PET-MAD-S 1.6 (machine-learned potential) gives molybdite (molybdenum trioxide) (remark: doubtful: it includes the strain energy of another functional's geometry) a total energy with respect to the P21/m structure of 1.14 meV atom⁻¹.